Simulation summary

At the LDA level, CsCl-type CoAl ((111) biaxial strain, ε = +3%) shows a volume of 11.4 Å³ per atom. According to r²SCAN, BaSrMo2O8 (barium strontium molybdenum oxide) (Pm, #6) ((100) in-plane biaxial strain of +1.6%, no out-of-plane cell relaxation) has an energy relative to the unstrained cell of 2.766 meV/atom and a mean in-plane stress, positive in tension of 1.633 GPa. At the PBEsol level, the Ir-Pt-Cu compound IrPtCu6 (P4/mmm, #123) shows an elastic constant C33 of 248.6 GPa, an elastic constant C44 of 104.5 GPa, a Poisson's ratio (Hill average) of 0.363, a longitudinal speed of sound in a polycrystal of 4.728 km/s, a transverse speed of sound in a polycrystal of 2.194 km/s and an elastic Debye temperature of 319.5 K. According to r2SCAN+rVV10, ZnWSe4 (zinc tungsten selenide) (C2/c, #15) (remark: without LO-TO splitting) has a top optical phonon of 280 cm⁻¹. At the LDA level, SrH4O2BrCl (Cm) shows an elastic Debye temperature of 175.0 K. At the PBEsol level, Sn2Pb5Si (tin lead silicide) (P3m1, #156) shows a bulk modulus of 35 GPa. According to PBEsol, the Zr-Ti-Fe-Al compound Zr3TiFe2Al6 (R3m, #160) has a volume of 16.0 Å³ per atom. At the r²SCAN level, Li3Co4Ni2Ge3 (lithium cobalt nickel germanide) (Imm2, #44) shows a mean distance from Ni to its 8 nearest neighbours of 2.415 Å. According to HSE06, Sr3AsP (Pmmn) has a theoretical band gap of 1.47 eV. According to r²SCAN, Cs3RbSe2 (cesium rubidium selenide) (P-4m2, #115) (pressure: 0.5 GPa) has a static permittivity of 6.0. At the HSE06 level, CdZn5S4Se2 (P3m1, #156) (+2.25% shear, axes [11-20] and [1-100]) (remark: without LO-TO splitting) shows a top optical phonon of 333 cm⁻¹. According to MACE-MPA-0 (machine-learned potential), W3CrSi2C6 (P3m1, #156) has a lowest optical phonon at the zone centre (negative if imaginary) of -26.16 cm⁻¹. At the HSE06 level, the Y-Sc-Ag compound Y2ScAg (P4mm, #99) shows a density of states within about 0.2 eV of the Fermi level of 1.083 states/eV per atom and a mean Fermi velocity of 2.779 10⁵ m/s. According to PET-OMAD-S (machine-learned potential), Na3VS2Se2 (Fmm2, #42) has a lowest optical phonon at the zone centre (negative if imaginary) of 71.48 cm⁻¹. At the r²SCAN level, the Mo-Pt-Rh compound Mo4Pt3Rh (Cmm2, #35) shows a density of 14.88 g/cm³, a mean distance to the nearest neighbour of 2.718 Å, a lattice constant a of 5.459 Å, a lattice constant b of 8.905 Å, a lattice constant c of 4.919 Å and a mean distance from the Rh site to its 12 nearest neighbours of 2.762 Å. At the HSE06 level, HgSbOSe (C2) shows a theoretical band gap of 1.37 eV.